Simulation summary

Crystal & Space group & Case & Theory & Remark & Surface formation energy [J m⁻²] \\
\hline
CoPtAl2 & P4/mmm & (110) surface, 8.5 Å film & LDA & doubtful: it includes the strain energy of another functional's geometry & 1.88 \\
CsK4 & C2/m & (010) surface, 11.0 Å film & WC & - & 0.20 \\
orthorhombic CoB(001) surface & Pnma, orthorhombic & film thickness 5.8 Å & GGA-PBEsol & - & 3.56 \\
tetragonal Ti$_4$NbRu$_5$(101) surface & P4/m, tetragonal & film thickness 5.6 Å & GGA-PBEsol & - & 3.04 \\
tetragonal CaMnSi(100) surface & P4/nmm, tetragonal & film thickness 7.9 Å & GGA-PBE & - & 1.16 \\
trigonal Ca$_2$SbCl(11-20) surface & P3m1, trigonal & film thickness 4.6 Å & GGA-PBEsol & - & 0.45 \\
B2 LiAg(110) surface & - & film thickness 6.7 Å & revPBE & doubtful: it includes the strain energy of another functional's geometry & 0.52 \\
chalcopyrite CuInTe$_2$(110) surface & - & film thickness 8.7 Å & GGA-PBEsol & - & 0.37 \\